Calculated properties

Compound & Space group & Case & Theory & Remark & Result \\
\hline
amorphous In-Ga-Zn oxide (In:Ga:Zn = 1:3:2) & - & Zn atom (neighbours O at 1.93, 1.97, 1.98 and 2.00 Å; nearest metal Ga at 2.68 Å), defect-free, quenched sample 7 & HSE06 ΔSCF on r²SCAN geometries & not checked against measurements; a learned potential made the glass & core-level Zn 2p binding-energy shift (relative to its element's mean in the defect-free film) -0.26 eV \\
low-density amorphous structure of InGaZnO$_4$ at 4.75 grams per cubic centimetre & - & O atom (bonded to 2 In and 1 Zn at 1.93 to 2.12 Å), defect-free quenched configuration #4 & r²SCAN with semicore states & such values missed their lab check; a learned potential made the glass & quadrupole coupling C_Q of ¹⁷O 5.10 MHz \\
amorphous In-Zn-O with In:Zn = 1:3 & - & O atom (bonded to 1 In and 3 Zn; to 2 In and 2 Zn without the defect; 3.09 Å from the defect) at interstitial H (charge -1; as a hydroxyl; nearest metals Zn at 2.3 Å, Zn at 2.3 Å, Zn at 2.4 Å, Zn at 2.5 Å and Zn at 2.7 Å) & HSE06 on r²SCAN geometries & such values missed their lab check; a learned potential made the glass; it may ionize in a larger cell; metals trap two of the electrons, and in HSE06 such forms are almost never as stable as charge +1; includes a lasting rearrangement of the glass; the sign means little, as η is near 1 & quadrupole coupling C_Q of ¹⁷O -2.83 MHz \\
β-Si$_3$N$_4$ & P6$_3$/m & B–P defect pair (B$_{\mathrm{Si}}$–P$_{\mathrm{Si}}$), charge -1, spin 1/2, about C1 symmetry, nucleus: P with 4 N at 1.67 to 1.79 Å, part of the defect and with the most spin & HSE & this charge is never the stable one; the isotropic part lacks core polarization & principal ³¹P hyperfine value (smallest in size) 665 MHz; principal ³¹P hyperfine value (middle in size) 667 MHz; principal ³¹P hyperfine value (largest in size) 1002 MHz \\
Ca + Pb system (two neutral atoms in free space) & - & lowest electronic state found, unrestricted calculation & scalar-relativistic r²SCAN & - & net number of unpaired spins (0.7 Å apart) 4; net number of unpaired spins (0.8 Å apart) 4; net number of unpaired spins (0.9 Å apart) 2; net number of unpaired spins (1 Å apart) 2; net number of unpaired spins (1.1 Å apart) 0.00; net number of unpaired spins (1.2 Å apart) 0.00 \\
8-formula-unit SrTiO$_3$ perovskite supercell with 4 Ba substituted for Sr & - & one quasi-random cell, (001) film clamped to the lattice of SrRuO3, space group P42mc & r²SCAN+rVV10 & not checked against measurements; for one orientation of the dopants & effective coordination number of Ba 11.9; largest displacement of Ba from its ideal site 0.08 Å; mean bond length of Ti 1.949 Å; shortest bond of Ti 1.853 Å; effective coordination number of Ti 5.6; largest displacement of Ti from its ideal site 0.14 Å \\
gas-phase reaction SnMe3(NEtMe) → SnMe3(NHMe) + C2H4 & - & - & PBE0-D3(BJ) & - & magnitude of the transition state's imaginary frequency 1124 cm-1; C-H distance in the transition state (breaking bond) 1.674 Å; N-C distance in the transition state (breaking bond) 1.545 Å; N-H distance in the transition state (forming bond) 1.161 Å \\
CoCl$_2$⁻ formation by electron attachment to gas-phase CoFCl$_2$ with loss of a neutral fluorine atom & - & - & r²SCAN-D4//ωB97X-D3(BJ) & not checked against measurements & thermochemical threshold energy at 0 K 0.96 eV \\
zinc-blende InP & F$\bar{4}$3m & Pt at the In position (Pt$_{\mathrm{In}}$), q = -1 & HSE & rough, as its electronic state depends on the k-points; the force constants are rough & on-site force constant of Pt (softest direction) 5.7 eV/Å²; on-site force constant of Pt (intermediate direction) 12.0 eV/Å²; on-site force constant of Pt (stiffest direction) 12.0 eV/Å² \\
SiO2 on Si(110) & - & Si dangling bond (backed by three Si, a centre of the Pb family) near the interface, 0.8 Å into the Si from interface 2, total charge 0, reaction: Si• + H2 → Si-H + H & HSE & one path at one site in one model; the released atom ends up bonded, not free; this method missed its lab check & energy of the initial state relative to the neutral dangling bond alone and H2 in the gas 0.23 eV; energy of the transition state relative to the neutral dangling bond alone and H2 in the gas 1.24 eV; energy of the final state relative to the neutral dangling bond alone and H2 in the gas 0.89 eV; reaction energy from separated reactants to separated products 1.23 eV \\
gas-phase silylation reaction NiCl$_2$ + SiH$_4$ → Ni(SiH$_3$)Cl + HCl & - & - & PW6B95-D3(BJ)//ωB97X-D3(BJ) & not checked against measurements & reaction enthalpy at 298 K 122.3 kJ/mol \\
isolated Cu adatom on Cu(100) with 0.25 ML of Ge substituted into the surface layer & - & - & RPBE & not checked against measurements; the added element's arrangement is assumed & hopping diffusion barrier in the easiest direction 0.521 eV; barrier for exchange with a surface atom 0.264 eV \\
low quartz (SiO$_2$) & - & C–O defect pair (C$_{\mathrm{Si}}$–O$_{\mathrm{i}}$), charge -1, spin 1/2, about C1 symmetry, nucleus: O with 1 Si at 1.64 Å, part of the defect and with the most spin & HSE & this charge is never the stable one & isotropic ¹⁷O hyperfine coupling a -44.2 MHz; axial ¹⁷O hyperfine coupling b (A∥ = a + 2b) -128 MHz; quadrupole coupling eQVzz/h of ¹⁷O -12.5 MHz; field-gradient asymmetry η 0.40; net spin on the atom (in its Voronoi cell) 0.823 electrons; net s spin on the atom (in its PAW sphere) 0.011 electrons \\
hydroxylated ($\bar{1}$11)-oriented monoclinic HfO$_2$ surface with 2.3 × 10¹⁴ terminal and 2.3 × 10¹⁴ bridging OH per cm² & - & band of the bend of OH bonded to two Hf (the lower in wavenumber of 2 such; 2 modes per cell) at the reacting site before the step O-H* + HfCl4 → O-HfCl3* + HCl, lateral cell size 1.3 nm² & rev-vdW-DF2 & such values missed their lab check in r2SCAN+rVV10 & harmonic wavenumber (intensity-weighted mean) 939 cm-1 \\
a-TiO$_2$ with a surface OH coverage of 4.1 per nm² & - & reaction [C6H5N]H* + Ru(EtCp)2 → [C6H5N]Ru(EtCp)* + EtCpH (Ru(EtCp)2 = bis(ethylcyclopentadienyl)ruthenium) at a full inhibitor layer of aniline (bound by aniline + OH* → C6H6N* + H2O; 2.7 per nm²), lateral cell area: 1.46 nm² & r²SCAN+rVV10 & an unconfirmed saddle; one patch of a glass that a learned potential made & reacting H-C distance at the transition state 1.39 Å; reacting Ru-N distance at the transition state 2.10 Å; reacting N-H distance at the transition state 1.35 Å; reacting Ru-C distance at the transition state (shortest of 5) 2.18 Å; reacting Ru-C distance at the transition state (longest of 5) 3.04 Å \\
amorphous mixed oxide of indium, gallium and zinc in the atomic proportions 3:1:1 & - & In atom (neighbours O at 2.13, 2.16, 2.20, 2.26 and 2.57 Å; H at 1.79 Å; nearest metal Ga at 3.01 Å; 1.79 Å from the defect) at interstitial H (charge -1; as H on metal; nearest metals In at 1.8 Å, Ga at 1.8 Å, In at 3.1 Å, Ga at 3.1 Å and In at 3.4 Å) & r²SCAN & such values missed their lab check, which had only other elements; a learned potential made the glass; usually not the lowest form at this charge & quadrupole coupling C_Q of ¹¹⁵In -306 MHz; field-gradient asymmetry η 0.23 \\
the gas-phase reaction [WCl5]2 → 2 WCl5 & - & - & r²SCAN-D4//PBE0-D3(BJ) & not checked against measurements; a ground state's spin is unsure; spin-orbit coupling is treated only roughly & dissociation enthalpy at 298 K 64.4 kJ/mol \\
fluorinated β-Ga$_2$O$_3$ (010) surface with an F coverage of 11.6 nm⁻² & - & ligand transfer F* + AlCl(CH3)2 → Cl* + AlF(CH3)2, which hands Cl to a top Ga atom (originally bonded to 3 F and 2 O; already with 1 Cl in place of as many F), lateral cell area of 1.37 nm² & r²SCAN+rVV10 & the surface is metastable, as it has a lower form & Bader charge of the reacting Ga atom at the transition state 1.99 e; Bader charge of the reacting F atom at the transition state -0.85 e; Bader charge of the reacting Al atom at the transition state 2.43 e; Bader charge of the reacting Cl atom at the transition state -0.63 e \\
bare (0001) face of ruthenium & - & RuO4 adsorbed on a full inhibitor layer of methanethiol (bound by MeSH → CH3S* + ½ H2; 6.3 per nm²), lateral cell area: 1.57 nm² & rev-vdW-DF2//r²SCAN+rVV10 & not checked against measurements; the adsorbed precursor is ionized, so this holds only at about one per cell & molecular adsorption energy (negative if bound) -1.27 eV \\
transition state in the aqueous oxidation of the Si-H bond of Si(SiH3)(SnH3)(OH)-H (a cluster model of SiGeSn) by H2O2 & - & 3 further explicit waters, etchant at 1 mol/L, one-step oxidation; at this point: Si-O forms, H-O forms, Si-H breaks, O-O breaks and 3 H transfers & B3LYP-D4/C-PCM & - & Si-H distance (bond to the leaving group) 1.621 Å; magnitude of the imaginary frequency 898 cm-1; Si-O distance (forming bond) 2.917 Å; angle between the forming bond and the bond to the leaving group 10 degrees \\
oxygen vacancy (V_O) in amorphous indium gallium oxide with In:Ga = 3:1 & - & Δμ = 0 relative to ½O$_2$, E$_F$ = CBM, sample 3 with 180 atoms & DD-PBE0 & a learned potential made the glass; not checked against measurements & formation energy at the most stable site (charge +2) 2.32 eV; formation energy at the most stable site (charge 0) 2.48 eV \\
dissociation of adsorbed SiH$_2$I$_2$ into adsorbed SiH$_2$I and an adsorbed I atom on Ni-terminated δ-Ni$_2$Si(100) (axes b < a < c) & - & - & harmonic transition-state theory on RPBE//rev-vdW-DF2 & an adsorbate has partly split; it probably has a faster way to split & log10 of the forward rate constant in s⁻¹ (200 °C) 9.6; log10 of the forward rate constant in s⁻¹ (300 °C) 10.1; log10 of the forward rate constant in s⁻¹ (400 °C) 10.5 \\
cubic Y$_2$O$_3$ & Ia$\bar{3}$ & interstitial Ar (Ar$_{\mathrm{i}}$), chemical potentials referenced to the elemental phases & HSE & a lower state may be missing; the guest may have taken a host atom's site; not checked against measurements & formation energy with Fermi level at valence band top (charge +2) 2.31 eV \\
gaseous WOS2 & - & name: oxodisulfidotungsten & CCSD(T)//ωB97X-D3(BJ) & not checked against measurements & vertical ionization energy 9.38 eV; adiabatic ionization energy (the cation is rearranged) 9.39 eV; vertical electron affinity 3.24 eV; adiabatic electron affinity 3.61 eV; anion vertical detachment energy 4.25 eV \\